Computed values

We ran r2SCAN+rVV10 on substitutional aluminum at the Hf site in the 180° polarization domain wall lying on (010) in Pca2_1 Hf0.5Zr0.5O2 (tetragonal pattern maintained, polar layers aligned, layer-by-layer cation ordering along c, -1% biaxial strain orthogonal to the polar axis, defect charge q = -1, located at (0, 0, 0) of the non-polar parent cell, one defect per 53 Å² of wall, oxygen staying within its cation tetrahedron as the wall moves) (remark: not checked against measurements) and found that its pristine-wall migration barrier for the same area of wall is 0.097 eV. We ran transition-state theory on rev-vdW-DF2 with r2SCAN+rVV10's prefactor on an isolated Nb adatom on the clean (010) surface of NiSi (space group Pnma, shortest axis b) (remark: the same calculation in r2SCAN+rVV10 missed its lab check on barriers; the adatom is only metastable, as it can enter the surface; probably depends on the cell's size; the thin slab distorts; the surface is metastable, as it has a lower form) and found that its Γ_hop per path in the second easiest direction at 25 °C is 6.6e-30 s⁻¹, its Γ_hop per path in the second easiest direction at 100 °C is 1.9e-21 s⁻¹, its Γ_hop per path in the second easiest direction at 250 °C is 8.7e-12 s⁻¹ and its Γ_hop per path in the second easiest direction at 400 °C is 2e-06 s⁻¹. When the Cp loss from adsorbed molybdenocene dihydride, MoH2Cp2* → MoH2(Cp)* + (Cp)*, on O-precovered Mo(110) (6.8 O per nm²) (slab cell with a surface area of 1.75 nm²) is calculated with harmonic transition-state theory on r2SCAN+rVV10//rev-vdW-DF2 (remark: the same calculation in rev-vdW-DF2 missed its lab check on clean surfaces' barriers; an adsorbate's ring lies on the surface, and has nearly left its metal; may be too fast, as any rise to the separated fragments isn't counted), the log10 of the forward rate coefficient in s⁻¹ at 200 °C is 9.5, the log10 of the forward rate coefficient in s⁻¹ at 300 °C is 10.2 and the log10 of the forward rate coefficient in s⁻¹ at 400 °C is 10.6. When the reaction HBr(g) → HBr(surface, split or whole) on HBr/m-WO3(001) at a coverage of 0.9 HBr per nm², starting from the clean surface (1.08 nm² slab cell) is calculated with rev-vdW-DF2//r2SCAN+rVV10 (remark: not checked against measurements), the ΔEr averaged over coverage from 0 to this value is -0.61 eV. We ran DFT (r2SCAN) on K on Mg's site in MgZn3Se4 (P-43m) (an ordered alloy) and found that its Bader charge on K for defect charge state q = +1 is 0.80 e and its Bader charge on K for defect charge state q = -1 is 0.76 e. We ran PBEsol on r2SCAN geometries on In interstitial migration in TiTaN2 (I41/amd, #141) (atomically ordered alloy) (remark: not checked against measurements) and found that its migration barrier Em (∥ [100]) is 1.76 eV, its migration barrier in all three dimensions is 2.42 eV, its formation energy of the highest transition state for In migration, referenced to bulk In is 14.77 eV, its ΔE (true interstitial − most stable form, on a host atom's site) is 0.28 eV and its activation energy for migration as a true interstitial, with no stop on a host atom's site is 1.82 eV. When an O atom (of a hydroxyl; neighbours In at 2.06 Å (which has 6 O), In at 2.42 Å (5 O); H at 0.983 Å; 0.98 Å from the defect) at interstitial H (charge +1; as a hydroxyl; nearest metals Ga at 2.4 Å, In at 2.6 Å, Zn at 2.9 Å, In at 3.1 Å and In at 3.2 Å) in amorphous mixed oxide of indium, gallium and zinc in the atomic proportions 5:1:6 (broadened by 1 eV, energy scale aligned to the experimental peak of ZnO) is calculated with r2SCAN with half a core hole (remark: not checked against measurements; a learned potential made the glass), the O K-edge absorption intensity at the top of peak 1 of 3 (as a cross section) is 0.76 Mb, the cross section at the 2nd of 3 maxima in the O K-edge NEXAFS is 0.96 Mb and the σ_peak (O K-edge XAS, peak 3 of 3) is 1.22 Mb. When an ordered monolayer of the alcohol C10H5F17O (R-OH → RO* + H*, R = 1H,1H,2H,2H-perfluorodecyl, H* on a surface anion) on clean (100) facet of MgO (Γ = 3.79 molecules nm⁻², 2/cell) is calculated with BEEF-vdW on rev-vdW-DF2 geometries (remark: this kind of calculation missed its lab check; such changes were mostly too negative; protons moved, so the layer isn't quite the equation's product), the surface-dipole contribution to the work function change on coating (vacuum-level step, no band bending) is 1.25 eV. When an ordered monolayer of the alkene C9H10 (Si-H* + R-CH=CH2 → Si-CH2CH2R*, R = benzyl) on Si(111) with a full monolayer of atomic H in atop positions (Γ = 5.21 molecules nm⁻², 2/cell) is calculated with rev-vdW-DF2 (remark: not checked against measurements), the grafting energy per molecule from the vapour onto the ungrafted surface (favourable when negative) is -1.41 eV and the area-normalized reaction energy with respect to the uncoated substrate and the vapor (negative values favorable) is -7.3 eV/nm². We ran HSE06 on r2SCAN geometries on an H atom (neighbours Ga at 1.70 Å (which has 4 O), In at 1.86 Å (5 O); nearest O at 2.41 and 2.48 Å; H at 1.90 Å) at an O vacancy holding two H (charge 0; as two H on metals; the missing O was bonded to 2 In, 1 Ga and 1 Zn; nearest metals Zn at 2.1 Å, In at 2.2 Å, Ga at 2.3 Å, In at 2.4 Å and In at 3.3 Å) in amorphous In-Ga-Zn oxide (In:Ga:Zn = 1:2:1) (remark: such values missed their lab check, which had only other elements; a learned potential made the glass) and found that its electric quadrupole coupling constant C_Q of the ²H nucleus is 0.061 MHz and its EFG asymmetry parameter η is 0.51. We ran DFT (r2SCAN) on a Ga atom (bonded to 5 O; 3.91 Å from the defect) at an O vacancy with one H 3.9 Å away (charge +1; as H on metal; the missing O was bonded to 3 Ga; the metals nearest to the vacant site are Ga at 1.8 Å, Ga at 2.1 Å, Ga at 2.4 Å, Ga at 2.9 Å and Ga at 3.2 Å) in a-Ga-Zn-O (cation ratio Ga:Zn = 5:1) (remark: not checked against measurements; a learned potential made the glass; without the cell's charged background, about 0.2 eV higher per unit of positive charge; with the core hole its sign may differ) and found that its initial-state chemical shift of the Ga 1s binding energy from its mean in the defect-free film is 0.10 eV and its initial-state Ga 1s core-level binding energy shift relative to the same atom in the defect-free structure is 0.03 eV. We ran rev-vdW-DF2//r2SCAN+rVV10 on initially bare α-Al2O3(0001), after replacing 7.3 O per nm² by S (1.37 nm² cell) (remark: a rebuilt layer, which a real surface needn't reach) and found that its ΔE_vac vs. the unmodified surface (referenced to the potential deep in the slab) is 1.50 eV.